r²SCAN run on Sr4PBiO (I4mm) finished: energy of formation = -1.8 eV/atom
GGA-PBEsol run on Ni2CoSi (F-43m) finished: energy of formation = -0.4 eV/atom
vdW-DF-cx run on 1T-PdS2 (P-3m1) finished: energy of formation = -0.5 eV/atom; vs experiment: PdS2 (Pbca): formation enthalpy -78.211 kJ/mol (298 K)
GGA-PBEsol run on Ti5Mg3 (Cmmm) finished: energy of formation = 0.2 eV/atom
r²SCAN run on MnCoNi14 (Amm2) finished: energy of formation = 0.0 eV/atom
MACE-MPA-0 (machine-learned potential) run on HfMn2AsP (P4/mmm) (remark: doubtful: it relaxed to a cell whose proportions differ from the given one's by over 8%) finished: energy of formation = -0.6 eV/atom
r²SCAN run on Sc3ZrNi2 (P4/mmm) finished: energy of formation = -0.3 eV/atom
LDA run on AuGe4 (Ccce) finished: energy of formation = 0.1 eV/atom
rMS-RPBEl run on Pb2CdZnSe4 (Pm) (remark: doubtful: it includes the strain energy of another functional's geometry) finished: energy of formation = -0.4 eV/atom
r²SCAN run on Hf3TaAu8 (Immm) finished: energy of formation = -0.4 eV/atom
r²SCAN run on Pb2Sn3HgTe6 (C2/m) finished: energy of formation = -0.3 eV/atom
SevenNet-l3i5 (machine-learned potential) run on Lu3As2Se (P-3m1) finished: energy of formation = -1.6 eV/atom
r²SCAN run on Ga4C3 (R-3m) finished: energy of formation = 0.4 eV/atom
r²SCAN run on Nb5MoCu4 (P4/mmm) finished: energy of formation = 0.1 eV/atom
LDA run on Hf4CAs (I4_1md) (remark: doubtful: it includes the strain energy of another functional's geometry) finished: energy of formation = -0.5 eV/atom
GGA-PBEsol run on Pd5P (Cmme) finished: energy of formation = -0.2 eV/atom